Simulation summary

LDA run on Li4PbSe2I2 in P4/mmm finished: calculated widest gap near the Fermi level = 0.723 eV, calculated gap between filled and empty levels = 0.723 eV
HSE06@PBE run on SrBaO2, (11-20)-cut slab, approx. thickness: 8 Å, orientation: {110} (parent cubic basis), substitution: Mg for outermost Ba finished: ionization energy = 5.0 eV
GGA-PBEsol run on γ-P3N5, carbon incorporated on the nitrogen sublattice (site 3 of 3), 1 in every 20 substituted finished: calculated widest gap near the Fermi level = 1.796 eV, calculated gap between filled and empty levels = 0.227 eV; vs lab value: P3N5 (amorphous): optical gap = 5.1 eV (film, approximate value)
GGA-PBE run on TiZrSr2O6 in P4mm finished: volume = 14 Å³ per atom
GGA-PBEsol run on InY2Na3S6 in C2/m finished: static dielectric constant = 15
HSE run on CsK3Cl4 in Pm-3m, neutral K-on-Cs antisite, 32-atom cell finished: calculated widest gap near the Fermi level = 5.830 eV, calculated gap between filled and empty levels = 5.830 eV
SevenNet-0 (machine-learned potential) run on AlY2LaO6 in Cmc2_1 finished: bulk modulus = 121 GPa
LDA run on Li4SSe(11-20) slab in R-3m, slab thickness = 6.2 Å (remark: doubtful: it includes the strain energy of another functional's geometry) finished: surface energy = 0.6 J/m²
WC run on alpha-W finished: density of states within about 0.4 eV of the Fermi level = 0.489 states/eV per atom
SevenNet-l3i5 (machine-learned potential) run on Ti3Rb2KP3Br6 in P-62m finished: formation energy = -1.2 eV per atom
LDA run on MoSeTe in P-6m2 (remark: doubtful: it includes the strain energy of another functional's geometry) finished: formation energy = -0.4 eV per atom
MS2 run on rock-salt SnTe in Fm-3m, (110) surface, 9.1 Å film finished: ionization energy = 4.4 eV
GGA-PBEsol run on Na3As-type Rb3Sb (remark: doubtful: the gap is so narrow that the bands may be crossed or inverted) finished: calculated band gap = 0.1 eV; vs lab value: Rb3Sb (β, cubic): band gap = 1.0 eV
PET-OMat-S+D3(BJ) (machine-learned potential) run on Al3GaIn2P6 in Cm finished: bulk modulus = 78 GPa
rev-vdW-DF2 run on WMoSe4 in C2/m, sheet, 1 layer (remark: doubtful) finished: electron effective mass = 0.50 electron masses
SevenNet-l3i5 (machine-learned potential) run on VZrTeS7 in P1 finished: bulk modulus = 37 GPa
GGA-PBE run on PdPtSe2S2 in P2_1/c (remark: doubtful: it includes the strain energy of another functional's geometry) finished: formation energy = -0.3 eV per atom
GGA-PBE run on GaAl2AsSb2 in Pm finished: calculated widest gap near the Fermi level = 0.369 eV, calculated gap between filled and empty levels = 0.369 eV
r²SCAN run on SnMg2GeO6 in R3, neutral missing germanium atom, 40 atoms/cell finished: net spin moment of the cell = 4 μB, largest spin moment on one atom = 0.546 μB
r²SCAN run on Ga2InAlSbAs3 in Pm finished: electron effective mass = 0.06 electron masses
GGA-PBE run on HAlO2 in Pa-3, P substituting for O, 1 in 16 finished: net spin moment of the cell = 1 μB, largest spin moment on one atom = 0.293 μB
r²SCAN run on Zn3Li in P6_3/mmc finished: lattice constant a = 5.435 Å, lattice constant c = 4.312 Å, density = 6.114 g/cm³, mean distance to the nearest neighbour = 2.663 Å, shortest distance between two atoms = 2.663 Å
PET-MAD-S 1.6 (machine-learned potential) run on Au3Ir2Pt in P4mm finished: bulk modulus = 175 GPa
PET-OMAD-S (machine-learned potential) run on B2 RuHf(110) slab in Pm-3m, slab thickness = 9.1 Å finished: surface energy = 2.3 J/m²
r²SCAN run on Ag in Fm-3m, Pd substituting for Ag, 3.7% Pd finished: lattice constant a = 4.098 Å, mean distance from the doped site to its 12 nearest neighbours = 2.883 Å, change in volume per atom = -0.436 %
WC run on Ge3SSeTe in P3m1, (11-20) surface, 4.0 Å film (remark: doubtful: it includes the strain energy of another functional's geometry) finished: surface energy = 0.3 J/m²
GGA-PBE run on CuP2 in P21/c, Ag substituting for Cu, 1 in 8 finished: substitution energy = 0.5 eV
GGA-PBE run on CdNiSb4(001) slab in P2_1/c, slab thickness = 13.3 Å (remark: doubtful) finished: density of states within about 0.2 eV of the Fermi level = 0.385 states/eV per atom
GGA-PBEsol run on L12 GaFe3(111) slab, slab thickness = 6.2 Å finished: mean distance to the nearest neighbour = 2.504 Å, distance between the film's outermost nuclei = 4.607 Å, shortest distance between two atoms = 2.486 Å
BLYP run on ScInO3 in R3c, (11-20) surface, 8.1 Å film finished: ionization energy = 6.2 eV
WC run on LiC in Immm, Ca substituting for Li, under -1% of biaxial strain in the (001) plane, 1 in 32 finished: calculated widest gap near the Fermi level = 2.927 eV, calculated gap between filled and empty levels = 0.000 eV
PW91 run on GaInBP3(11-20) slab in P3m1, slab thickness = 7.5 Å finished: electron affinity = 4.1 eV